{"compound": "WMo2Re2S10", "system": "2D slab", "method": "AM05", "ionization energy [eV]": 4.64}
{"compound": "PbO (lead monoxide)", "system": "2D slab, uniaxial strain of +6% in the sheet plane, transverse to the shortest primitive vector, no Poisson relaxation", "method": "HSE06", "ionization energy [eV]": 5.05}
{"compound": "Li3InGa2S6", "system": "2D slab", "method": "PBE", "ionization energy [eV]": 6.93}
{"compound": "PbSe (lead(II) selenide)", "system": "2D slab, biaxial strain ε∥ = +2%", "method": "HSE06", "ionization energy [eV]": 4.89}
{"compound": "ZrS2 (zirconium(IV) sulfide)", "system": "2D slab, biaxial strain ε∥ = +1.5%", "method": "PBEsol", "ionization energy [eV]": 6.47}
{"compound": "SnSc2Se2Te2", "system": "2D slab", "method": "rVV10", "remark": "doubtful", "ionization energy [eV]": 5.17}
{"compound": "In3GaS4", "system": "2D slab", "method": "PBEsol", "remark": "doubtful", "ionization energy [eV]": 6.43}
{"compound": "SnS (tin(II) sulfide)", "system": "2D slab", "method": "PBEsol", "ionization energy [eV]": 4.46}
{"compound": "SnGe5S3Se3", "system": "sheet", "method": "PBEsol", "remark": "doubtful", "ionization energy [eV]": 4.48}
{"compound": "CdMgCl4", "system": "2D slab", "method": "PBE+D3(BJ)", "ionization energy [eV]": 7.92}
{"compound": "PtSe2 (platinum diselenide)", "system": "2D slab", "method": "MS2", "ionization energy [eV]": 5.89}
{"compound": "Mo2S3Se", "system": "2D slab, biaxial strain ε∥ = +0.5%", "method": "MS2", "remark": "doubtful", "ionization energy [eV]": 5.72}
{"compound": "AlB3N2P2", "system": "2D slab, biaxial strain ε∥ = -3%", "method": "PBEsol", "remark": "doubtful", "ionization energy [eV]": 4.83}
{"compound": "CdI2 (cadmium(II) iodide)", "system": "2D slab", "method": "PBE", "ionization energy [eV]": 6.41}
{"compound": "MoS2 (molybdenum(IV) sulfide)", "system": "2D slab, lattice fixed to that of MoSe2", "method": "PBE0@PBE", "ionization energy [eV]": 6.28}
{"compound": "Ge2SeTe", "system": "2D slab", "method": "rev-vdW-DF2", "ionization energy [eV]": 4.50}
{"compound": "MgPbO2", "system": "2D slab, biaxial strain ε∥ = +2%", "method": "PBEsol", "remark": "doubtful", "ionization energy [eV]": 4.36}
{"compound": "BiSbSeTe2", "system": "2D slab, biaxial strain ε∥ = +1%", "method": "HSEsol", "remark": "doubtful", "ionization energy [eV]": 5.81}
{"compound": "WMoS4", "system": "2D slab, biaxial strain ε∥ = +1%", "method": "PBE0@PBE", "ionization energy [eV]": 6.34}
{"compound": "SnSSe", "system": "2D slab", "method": "PBEsol", "remark": "doubtful", "ionization energy [eV]": 6.00}
{"compound": "Bi2S3 (bismuth trisulfide)", "system": "2D slab", "method": "PBE", "ionization energy [eV]": 6.47}
{"compound": "InSe", "system": "sheet", "method": "r2SCAN", "ionization energy [eV]": 6.22}
{"compound": "MoSeTe", "system": "2D slab", "method": "PBE", "remark": "doubtful", "ionization energy [eV]": 4.78}
{"compound": "InGaSSe", "system": "2D slab", "method": "HSE06@PBE", "ionization energy [eV]": 6.41}